First-principles data

Within optB88-vdW, ZrTi2S3Se3 (P3m1, No. 156) is found to have a formation energy per atom of -1.44 eV/atom. Ni4AuGa3 (P4/mmm) was studied in r²SCAN, where its unit-cell parameter a equals 3.937 angstrom, its unit-cell parameter c equals 6.422 angstrom, its density ρ equals 10.69 g cm⁻³ and its mean NN distance equals 2.497 angstrom. HfSnO4 (Cmmm, No. 65) (-3% biaxial strain in the (001) plane) was studied in GLLB-SC, where its calculated band gap E_g equals 5.25 eV. Ti2MoCu (Fm-3m, No. 225) was studied in PET-OMat-S (machine-learned potential), where its formation energy per atom equals -0.12 eV/atom. YAuS2 (R-3m, No. 166) was studied in HSE, where its calculated band gap E_g equals 2.84 eV. ZrTiZn2Si4 (P4mm) was studied in GGA-PBEsol (remark: without LO-TO splitting), where its highest optical phonon frequency at Γ equals 363 cm⁻¹. Within HSE, VIr2Rh (P4/mmm, No. 123) (+1% biaxial strain in the (110) plane) (remark: without LO-TO splitting) is found to have a highest optical phonon frequency at Γ of 230 cm⁻¹. BaMgO2 (P3121, No. 152) was studied in r2SCAN+D3(BJ)-ATM, where its formation energy per atom equals -2.85 eV/atom.